crystal  symmetry  system  functional  remark  result
ZrTiVSi$_6$  Cm  -  HSE  -  calculated E$_{gap}$ 0.00 eV
Zn$_3$HgS$_2$Se$_2$  R3m  -  SevenNet-0 (machine-learned potential)  -  mean atomic volume 23.5 Å³ per atom
Sr2Au4ZnAgAl4  C2/m  -  HSE  -  mean atomic volume 21.2 Å³ per atom
Ca$_2$SrBr$_6$  P$\bar{6}$2m  -  PET-MAD-S 1.6 (machine-learned potential)  -  mean atomic volume 28.5 Å³ per atom
BaSrW$_2$O$_8$  I$\bar{4}$m2  -  GGA-PBEsol  -  electron effective mass 1.08 m_e
ZrTa$_2$Ti$_3$  P4/mmm  -  rev-vdW-DF2  -  mean atomic volume 18.3 Å³ per atom
LaTlOSe$_2$  Aem2  -  SevenNet-0+D3(BJ) (machine-learned potential)  without LO-TO splitting  top zone-centre optical mode 412 cm-1
GeSi$_3$  R$\bar{3}$  +1% axial strain along [0001] at fixed cross-section  GFN1-xTB (tight binding)  -  calculated E$_{gap}$ 0.00 eV
NaLiHgF$_6$  P312  -  LDA  -  mean atomic volume 12.2 Å³ per atom
CsKMnF2Cl4  I-4m2  -  GGA-PBEsol  -  E$_{form}$ -1.89 eV per atom
Pb$_3$CdTe$_4$  Cmmm  -  GGA-PBEsol  -  calculated E$_{gap}$ 0.00 eV
La$_2$PtCu$_3$  Pmm2  -  WC  -  mean density of states in a window of roughly ±0.4 eV centred on E$_F$ 0.628 states/eV per atom